{"compound": "PbZn2PI3", "space_group": "Pm", "method": "r²SCAN+rVV10", "mean atomic volume [Å³ per atom]": 33}
{"compound": "sodium lithium gallium telluride NaLiGa₂Te₄", "space_group": "C2/c, no. 15", "method": "r²SCAN+rVV10", "mean atomic volume [Å³ per atom]": 30}